Simulation summary

Task: estimate the r2SCAN molecular dynamics result for one impact of a neutral 25 eV Ar atom on non-crystalline Al2O3 with F, in reconstructed form (incidence 0° from the normal, target 0.1 Å from the outermost atom, F, straight path 0.07 Å from F elevated 1.3 Å above the top and 0.98 Å from Al at the top, T_slab = 0 K, depth counted down from the host's highest atom, negative above) (remark: one trajectory, not a mean; a learned potential made the glass).
Answer: kinetic energy of the projectile (at 100.9 fs) 0.51 eV, kinetic energy of the projectile (at 142.9 fs) 0.34 eV, kinetic energy of the projectile (at 181.9 fs) 0.87 eV, kinetic energy of the projectile (at 237.7 fs) 1.29 eV and kinetic energy of the projectile (at 264.7 fs) 1.29 eV